Within r2SCAN, an O atom (bonded to 1 In and 3 Zn; 2.56 Å from the defect) at interstitial H (charge -1; as a hydroxyl; nearest metals In at 2.4 Å, In at 2.5 Å, Zn at 2.6 Å, Zn at 2.8 Å and Ga at 3.1 Å) in low-density amorphous structure of InGaZnO4 at 5.24 grams per cubic centimetre (remark: not checked against measurements; a learned potential made the glass; metals trap two of the electrons, and in HSE06 such forms are almost never as stable as charge +1; includes a lasting rearrangement of the glass; without the cell's charged background, about 0.2 eV higher per unit of positive charge; with the core hole its sign may differ) is found to have an initial-state contribution to the O 1s binding energy shift from the average over O atoms in the defect-free film of 0.01 eV and an initial-state oxygen 1s core-electron binding energy minus that of the same atom without the defect of 0.11 eV. Within r2SCAN, an O atom (bonded to 1 Ga and 3 Zn; 3.50 Å from the defect) at an O vacancy (charge 0; the missing O was bonded to 2 In and 2 Zn; nearest metals In at 1.6 Å, Zn at 1.8 Å, Zn at 2.1 Å, In at 2.3 Å and Ga at 3.7 Å) in In-Ga-Zn oxide (amorphous, 5:1:6 metal atomic ratio) (remark: not checked against measurements; a learned potential made the glass; with the core hole its sign may differ) is found to have an initial-state contribution to the O 1s binding energy shift from the average over O atoms in the defect-free film of 0.23 eV and an initial-state oxygen 1s core-electron binding energy minus that of the same atom without the defect of 0.08 eV.